Calculated properties

[r²SCAN + harmonic transition-state theory] Ta [Im-3m], C hopping between interstitial positions, under 1 bar each of CH4 and H2, as if the solution stayed dilute and no compound formed (remark: this method missed its lab check on diffusivities; beyond the dilute limit, so only a formal value): base-10 logarithm of the permeability in atoms per meter per second at 100 °C = 11.0, base-10 logarithm of the permeability in atoms per meter per second at 400 °C = 18.5, base-10 logarithm of the permeability in atoms per meter per second at 800 °C = 22.2
[r²SCAN + harmonic transition-state theory] TiAlN2 [I41/amd], F migration by the interstitial mechanism, at rest F takes a site of N and pushes that atom out, in the fastest direction, along [001], under 1 bar each of HF and H2, as if the solution stayed dilute and no compound formed (remark: not checked against measurements; reaching this path from the most stable site may cost more): base-10 logarithm of the permeability in atoms per meter per second at 100 °C = -57.8, base-10 logarithm of the permeability in atoms per meter per second at 400 °C = -24.2, base-10 logarithm of the permeability in atoms per meter per second at 800 °C = -8.6
[PBEsol + harmonic transition-state theory on rescaled r²SCAN geometries and vibrations] AlRu [Pm-3m], S hopping between interstitial positions, under 1 bar of S2, as if the solution stayed dilute and no compound formed (remark: not checked against measurements): base-10 logarithm of the permeability in atoms per meter per second at 100 °C = -23.6, base-10 logarithm of the permeability in atoms per meter per second at 400 °C = -5.1, base-10 logarithm of the permeability in atoms per meter per second at 800 °C = 3.5
[PBEsol + harmonic transition-state theory on rescaled r²SCAN geometries and vibrations] Ag [Fm-3m], F migration by the interstitial mechanism, under 1 bar each of HF and H2, as if the solution stayed dilute and no compound formed (remark: not checked against measurements): base-10 logarithm of the permeability in atoms per meter per second at 100 °C = -15.0, base-10 logarithm of the permeability in atoms per meter per second at 400 °C = -0.3, base-10 logarithm of the permeability in atoms per meter per second at 800 °C = 6.6
[r²SCAN+rVV10 + harmonic transition-state theory on rescaled r²SCAN geometries and vibrations] Ir [Fm-3m], O hopping between interstitial positions, under 1 bar of O2, as if the solution stayed dilute and no compound formed (remark: the same calculation in r2SCAN missed its lab check on diffusivities): base-10 logarithm of the permeability in atoms per meter per second at 100 °C = -46.5, base-10 logarithm of the permeability in atoms per meter per second at 400 °C = -17.8, base-10 logarithm of the permeability in atoms per meter per second at 800 °C = -4.4
[PBEsol + harmonic transition-state theory on rescaled r²SCAN geometries and vibrations] Mo [Im-3m], Br hopping between interstitial positions, under 1 bar of Br2, as if the solution stayed dilute and no compound formed (remark: not checked against measurements; the small cell strains the interstitial, raising its energy; the small cell strains the saddle, raising its energy; rough, as the barrier is comparable to kT): base-10 logarithm of the permeability in atoms per meter per second at 100 °C = -93.0, base-10 logarithm of the permeability in atoms per meter per second at 400 °C = -44.0, base-10 logarithm of the permeability in atoms per meter per second at 800 °C = -21.3
[r²SCAN+rVV10 + harmonic transition-state theory on rescaled r²SCAN geometries and vibrations] AlMo3 [Pm-3n], F hopping between interstitial positions, under 1 bar each of HF and H2, as if the solution stayed dilute and no compound formed (remark: not checked against measurements): base-10 logarithm of the permeability in atoms per meter per second at 100 °C = -39.1, base-10 logarithm of the permeability in atoms per meter per second at 400 °C = -13.8, base-10 logarithm of the permeability in atoms per meter per second at 800 °C = -2.1
[r²SCAN + harmonic transition-state theory] TiSi2 [Fddd], F hopping between interstitial positions, with a the shortest axis and c the longest, in the fastest direction, along [100], under 1 bar of F2, as if the solution stayed dilute and no compound formed (remark: not checked against measurements): base-10 logarithm of the permeability in atoms per meter per second at 100 °C = 15.4, base-10 logarithm of the permeability in atoms per meter per second at 400 °C = 16.5, base-10 logarithm of the permeability in atoms per meter per second at 800 °C = 17.1
[r²SCAN + harmonic transition-state theory] Cu [Fm-3m], F migration by the interstitial mechanism, under 1 bar of F2, as if the solution stayed dilute and no compound formed (remark: not checked against measurements): base-10 logarithm of the permeability in atoms per meter per second at 100 °C = 12.5, base-10 logarithm of the permeability in atoms per meter per second at 400 °C = 15.1, base-10 logarithm of the permeability in atoms per meter per second at 800 °C = 16.3
[r²SCAN + harmonic transition-state theory] Ru [P6_3/mmc], N hopping between interstitial positions, in the fastest direction, along [001], under 1 bar each of NH3 and H2, as if the solution stayed dilute and no compound formed (remark: this method missed its lab check on diffusivities): base-10 logarithm of the permeability in atoms per meter per second at 100 °C = -23.8, base-10 logarithm of the permeability in atoms per meter per second at 400 °C = -2.7, base-10 logarithm of the permeability in atoms per meter per second at 800 °C = 7.3
[RPBE + harmonic transition-state theory on rescaled r²SCAN geometries and vibrations] Rh [Fm-3m], F migration by the interstitial mechanism, under 1 bar each of HF and H2, as if the solution stayed dilute and no compound formed (remark: not checked against measurements): base-10 logarithm of the permeability in atoms per meter per second at 100 °C = -67.2, base-10 logarithm of the permeability in atoms per meter per second at 400 °C = -29.5, base-10 logarithm of the permeability in atoms per meter per second at 800 °C = -12.0
[r²SCAN + harmonic transition-state theory] Ni3Si [Pm-3m], F hopping between interstitial positions, under 1 bar of F2, as if the solution stayed dilute and no compound formed (remark: not checked against measurements): base-10 logarithm of the permeability in atoms per meter per second at 100 °C = -19.0, base-10 logarithm of the permeability in atoms per meter per second at 400 °C = -2.2, base-10 logarithm of the permeability in atoms per meter per second at 800 °C = 5.6
[r²SCAN + harmonic transition-state theory] Al3Ti [I4/mmm], C hopping between interstitial positions, in the fastest direction, nearly isotropic, under 1 bar each of CH4 and H2, as if the solution stayed dilute and no compound formed (remark: not checked against measurements; beyond the dilute limit, so only a formal value): base-10 logarithm of the permeability in atoms per meter per second at 800 °C = 12.0
[PBEsol + harmonic transition-state theory on rescaled r²SCAN geometries and vibrations] Pd2Si [P-62m], N migration by the interstitial mechanism, in the fastest direction, along [001], under 1 bar of N2, as if the solution stayed dilute and no compound formed (remark: not checked against measurements; one saddle of the network is mostly a move of host atoms, with an assumed prefactor): base-10 logarithm of the permeability in atoms per meter per second at 100 °C = -23.9, base-10 logarithm of the permeability in atoms per meter per second at 400 °C = -5.4, base-10 logarithm of the permeability in atoms per meter per second at 800 °C = 3.2
[r²SCAN + harmonic transition-state theory] NbC [Fm-3m], H migration by the interstitial mechanism, no tunneling, under 1 bar of H2, as if the solution stayed dilute and no compound formed (remark: not checked against measurements; the defect's cell may have distorted, which slightly raises its energy; the barrier differs much at the rougher settings that chose the path): base-10 logarithm of the permeability in atoms per meter per second at 100 °C = -13.5, base-10 logarithm of the permeability in atoms per meter per second at 400 °C = 1.2, base-10 logarithm of the permeability in atoms per meter per second at 800 °C = 8.2
[r²SCAN + harmonic transition-state theory] NiSi [Pnma], S migration by the interstitial mechanism, at rest S takes a site of Ni and pushes that atom out, in the fastest direction, along [010], under 1 bar of S2, as if the solution stayed dilute and no compound formed (remark: not checked against measurements; the small cell strains the saddle, raising its energy; the barrier within one plane is at rougher settings; one saddle of the network is mostly a move of host atoms, with an assumed prefactor; an unconverged hop may be higher; a lower path may have been missed): base-10 logarithm of the permeability in atoms per meter per second at 100 °C = -42.6, base-10 logarithm of the permeability in atoms per meter per second at 400 °C = -16.1, base-10 logarithm of the permeability in atoms per meter per second at 800 °C = -3.7